Calculated properties

compound, space group, case, theory, remark, result
gas-phase reaction Al(C2H5)2(EtCp) → Al(C2H5)2(CH3) + cyclo[C(CH2)CHCHCHCH], -, -, optB88-vdW//PBE0-D3(BJ), "the same calculation in ωB97M-V missed its lab check on main-group barriers; a bond opens before this saddle, over an unknown barrier", ΔH‡ at 298 K for one step 154.5 kJ mol⁻¹
Ge, Fd-3m, "interstitial O at the 90° Shockley partial, Burgers vector 1/6⟨112⟩, line along ⟨110⟩, glide plane (111), core structure: glide set, with the double-period reconstruction, one defect per 16.1 Å of line", r2SCAN meta-GGA, -, "d_NN(O), bulk, q = 0 1.77 Å; Löwdin partial charge of O in the bulk for the 0 charge state -0.75 e; relaxation volume in the bulk, charge state 0 13.6 Å³"
"freestanding Hf0.5Zr0.5O2 membrane with (001) faces and 4 cation layers, derived from the tetragonal P42/nmc polymorph", -, "indices based on a 3.6 × 3.6 × 5.2 Å unit cell, alternating Hf/Zr layers, 2 substitution(s) of 2 F for one O per 26 Å² on each side", r2SCAN+rVV10, "not checked against measurements; the film left that phase as it relaxed, and what it became depends on the search", "excess energy normalised to surface area, averaged over both sides, taking the crystal and free HF and H2O at 0 K as zero -1.319 J/m^2; E_rel w.r.t. bulk monoclinic P21/c, HF(g) and H2O(g) at 0 K -432.9 meV per cation; reaction energy relative to the bare film per O replaced by 2 F, consuming HF and releasing H2O (negative if favorable) -2.401 eV; abs. face-to-face vacuum-level offset 0.00 eV"
Ir5Sn7, "I4mm, #107", geometry optimized at the r²SCAN level, HSE06 hybrid DFT, -, mean Fermi velocity v_F 5.55 ×10⁵ m/s